Computed values

Formula & Space group & measured & Theory & Result \\
\hline
V2LiO2F2 & I41md & - & r2SCAN+U & compression modulus 81 GPa \\
Mg3In2Te6 & C2 & - & r2SCAN+rVV10 & V/N 34.6 Å^3/atom \\
ordered Mg0.25Cd0.5Zn0.25Te & I-4 & - & DFT (r2SCAN) & V/N 33.1 Å^3/atom \\
Mg4Cu3Zn11 & C2/m & - & DFT (r2SCAN) & magnetic moment per atom 0.00 μB per atom \\
Re3N4(110) surface & I-43d & - & DFT (r2SCAN) & work function 5.40 eV \\
IrNiBa2O6 & R-3m & - & DFT (r2SCAN) & G-modulus 43 GPa; E-modulus 115 GPa \\
WIr2O7 & Pc & - & r2SCAN+rVV10 & ρ 10.24 g/cm^3; energy above the convex hull of competing phases 82 meV/atom; atomisation energy per atom 5.80 eV atom⁻¹; density of states at the Fermi level 0.36 per eV per atom \\
Ga3Sr2Si4 & P-3m1 & - & DFT (r2SCAN) & ρ 3.75 g/cm^3; energy above the convex hull of competing phases 110 meV/atom; atomisation energy per atom 3.72 eV atom⁻¹; density of states at the Fermi level 0.25 per eV per atom \\
Bi2PbAg2Ba2Te4 & R-3m & - & r2SCANh & magnetic moment per atom 0.00 μB per atom \\
MnNi4 & I4/m & Ni0.8Mn0.2 (alloy): saturation moment per atom 0.43 μB (96 K, at elevated temperature, not extrapolated to 0 K, magnetization) & DFT (r2SCAN) & magnetic moment per atom 1.29 μB per atom \\
In2O & Pn-3m & - & DFT (r2SCAN) & V/N 21.1 Å^3/atom \\
CoMn3P3 & Pnma & - & r2SCAN+rVV10 & V/N 12.8 Å^3/atom \\